DFT results

trigonal Hf10Ga6C in P-31m was studied in DFT-PBEsol, where its average DOS within approximately ±0.4 eV of the Fermi level equals 0.680 states/eV per atom, its isotropic shear modulus μ (Hill approximation) equals 76.89 GPa, its Hill-averaged Young's modulus equals 193.6 GPa, its C11 equals 257.6 GPa, its C12 equals 100.7 GPa and its C13 equals 74.94 GPa.

Within r²SCAN+SOC, a neutral palladium-on-barium antisite in tetragonal BaPd4Bi2 in P4_2/mnm (28-atom simulation cell) is found to have an average DOS within approximately ±0.4 eV of the Fermi level of 0.558 states/eV per atom.

trigonal Co2AlSi2 in P-3m1 was studied in M11-L, where its average DOS within approximately ±0.4 eV of the Fermi level equals 0.347 states/eV per atom.

Mg5Rh6Bi in C2/m was studied in HISS, where its average DOS within approximately ±0.4 eV of the Fermi level equals 0.260 states/eV per atom.

Within DFT (LDA), arsenic at the selenium position (next to 3 W) in orthorhombic TaW3S4Se4 in Pmm2 (sublattice concentration 1/8) is found to have an average DOS within approximately ±0.4 eV of the Fermi level of 0.428 states/eV per atom.

Tin at the indium position in tetragonal AuAg2In in I-4m2 (sublattice concentration 1/8) was studied in DFT-r2SCAN, where its average DOS within approximately ±0.4 eV of the Fermi level equals 0.278 states/eV per atom.

Within DFT-r2SCAN, tungsten at the titanium position in tetragonal ScTiO in P4/nmm (sublattice concentration 1/8) is found to have an average DOS within approximately ±0.4 eV of the Fermi level of 0.707 states/eV per atom.

Within DFT-HSE06, a neutral zinc-on-magnesium antisite (12-fold site) in monoclinic SrMg8Zn4 in C2/m (26-atom simulation cell) (remark: doubtful) is found to have an average DOS within approximately ±0.4 eV of the Fermi level of 0.323 states/eV per atom.

Sn substituting for Si (site 4 of 4) in Ti3Mo2Si3 in Amm2 (16.7% Sn) was studied in DFT-HSE06, where its average DOS within approximately ±0.4 eV of the Fermi level equals 0.455 states/eV per atom.

Within DFT-HSE06, tantalum at the titanium position in tetragonal TiMoCu in P4/nmm (sublattice concentration 1/8) is found to have an average DOS within approximately ±0.4 eV of the Fermi level of 0.385 states/eV per atom.

Tantalum at the zirconium position in cubic Zr3Zn3N in Fd-3m (sublattice concentration 1/12) was studied in DFT-r2SCAN, where its average DOS within approximately ±0.4 eV of the Fermi level equals 0.593 states/eV per atom.

Within DFT-r2SCAN, Fe substituting for Pt in EuPt2 in Fd-3m (1 in 16) (remark: doubtful) is found to have an average DOS within approximately ±0.4 eV of the Fermi level of 2.494 states/eV per atom.

Within BLYP, AlB2-type ZrB2 in P6/mmm is found to have an average DOS within approximately ±0.4 eV of the Fermi level of 0.106 states/eV per atom.

Within r²SCAN+rVV10, monoclinic PtNi3Ge4 in Pm is found to have an average DOS within approximately ±0.4 eV of the Fermi level of 0.308 states/eV per atom.

Within DFT-HSE06, a neutral platinum-on-tellurium antisite in monoclinic Pt2S2SeTe in P2/m (24-atom simulation cell) is found to have an average DOS within approximately ±0.4 eV of the Fermi level of 0.056 states/eV per atom.

A neutral Ti-on-Zr antisite in a sheet of Zr2TiTe6 (27-atom cell) was studied in BEEF-vdW (remark: doubtful), where its average DOS within approximately ±0.4 eV of the Fermi level equals 0.380 states/eV per atom.